r²SCAN + SOC predicts that holes in Er(OH)2Cl (P21/m) has a S (600 K, doping 1e+18 cm⁻³) of 684 uV/K, a S (600 K, doping 1e+19 cm⁻³) of 486 uV/K, a S (600 K, doping 1e+20 cm⁻³) of 292 uV/K and a S (600 K, doping 1e+21 cm⁻³) of 129 uV/K. r²SCAN + SOC gives electrons in TeSe3O (P1) a S (600 K, doping 1e+18 cm⁻³) of -718 uV/K, a S (600 K, doping 1e+19 cm⁻³) of -520 uV/K, a S (600 K, doping 1e+20 cm⁻³) of -322 uV/K and a S (600 K, doping 1e+21 cm⁻³) of -128 uV/K.